ωB97M-V/SMD//B3LYP-D4 run on third transition state in the aqueous cleavage of the Si-Sb bond of SiH2(OH)-SbH2 (a cluster model of antimony-doped silicon) by NH2O⁻, 3 further explicit waters, etchant at 1 mol/L, associative path; at this point: H transfer finished: q_IAO(central Si) = 1.34 e, intrinsic atomic orbital (IAO) charge of the departing antimony = -0.19 e
ωB97M-V/SMD//B3LYP-D4 run on the second intermediate in the aqueous cleavage of the Si-P bond of SiH2(OH)-PH2 (a cluster model of phosphorus-doped silicon) by F⁻ with NH4⁺, 3 further explicit waters, etchant at 1 mol/L, its parts already together, associative path; at this point: with the bond broken and a new group on the center finished: q_IAO(central Si) = 1.44 e, intrinsic atomic orbital (IAO) charge of the departing phosphorus = -0.57 e, Wiberg bond order (WBO) of the new silicon–fluorine bond = 0.60
ωB97M-V/SMD//B3LYP-D4 run on second intermediate in the aqueous cleavage of the Si-Ge bond of Si(OH)2-Ge on an edge of a ten-atom cage cut from silicon and capped with H, as on a (100) face, with Si elsewhere (a cluster model of SiGe) by HF, 3 further explicit waters, etchant at 1 mol/L, associative path; at this point: with the bond broken and a new group on the center finished: q_IAO(central Si) = 1.62 e, intrinsic atomic orbital (IAO) charge of the departing germanium = -0.47 e, Wiberg bond order (WBO) of the new silicon–fluorine bond = 0.62
ωB97M-V/SMD//B3LYP-D4 run on third transition state in the aqueous cleavage of the Si-Si bond of Si(OH)3-SiH2F (a cluster model of silicon) by HF, 3 further explicit waters, etchant at 1 mol/L, associative path; at this point: 3 H transfers finished: q_IAO(central Si) = 1.98 e, intrinsic atomic orbital (IAO) charge of the departing silicon = 0.43 e
ωB97M-V/SMD//B3LYP-D4 run on the third transition state in the aqueous cleavage of the Si-Si bond of SiF-Si at a corner of a ten-atom cage cut from silicon and capped with H, as on a (111) face (a cluster model of silicon) by water (helped by NH3), 3 further explicit waters, etchant at 1 mol/L, associative path; at this point: H transfer finished: q_IAO(central Si) = 1.14 e, intrinsic atomic orbital (IAO) charge of the departing silicon = -0.12 e
ωB97M-V/SMD//B3LYP-D4 run on fourth transition state in the aqueous cleavage of the Si-Si bond of Si(SiH3)F2-SiH3 (a cluster model of silicon) by HF2⁻, 4 further explicit waters, etchant at 1 mol/L, associative path; at this point: 2 H transfers finished: q_IAO(central Si) = 1.67 e, intrinsic atomic orbital (IAO) charge of the departing silicon = -0.24 e
ωB97M-V/SMD//B3LYP-D4 run on second intermediate in the aqueous cleavage of the Si-Ge bond of Si(OH)2-Ge on an edge of a ten-atom cage cut from silicon and capped with H, as on a (100) face, with Si elsewhere (a cluster model of SiGe) by F⁻, 3 further explicit waters, etchant at 1 mol/L, associative path; at this point: with the bond broken and a new group on the center finished: q_IAO(central Si) = 1.62 e, intrinsic atomic orbital (IAO) charge of the departing germanium = -0.48 e, Wiberg bond order (WBO) of the new silicon–fluorine bond = 0.60
ωB97M-V/SMD//B3LYP-D4 run on second intermediate of Si–Si bond scission in Si(SiH3)(OH)2–SiH3 (Si cluster model) by aqueous HF2⁻, 1 further explicit water, etchant at 1 mol/L, associative path; at this point: with the bond broken and a new group on the center finished: q_IAO(central Si) = 1.60 e, intrinsic atomic orbital (IAO) charge of the departing silicon = -0.26 e, Wiberg bond order (WBO) of the new silicon–fluorine bond = 0.61
ωB97M-V/SMD//B3LYP-D4 run on third transition state in the aqueous cleavage of the Si-Si bond of SiF-Si at a corner of a ten-atom cage cut from silicon and capped with H, as on a (111) face (a cluster model of silicon) by F⁻ with NH4⁺, 3 further explicit waters, etchant at 1 mol/L, its parts already together, associative path; at this point: H transfer finished: q_IAO(central Si) = 1.19 e, intrinsic atomic orbital (IAO) charge of the departing silicon = -0.13 e
ωB97M-V/SMD//B3LYP-D4 run on third transition state in the aqueous cleavage of the Si-Si bond of SiH(SiH3)(OH)-SiH3 (a cluster model of silicon) by OH⁻ with N(CH3)4⁺, 3 further explicit waters, etchant at 1 mol/L, its parts already together, associative path; at this point: H transfer finished: q_IAO(central Si) = 1.21 e, intrinsic atomic orbital (IAO) charge of the departing silicon = -0.05 e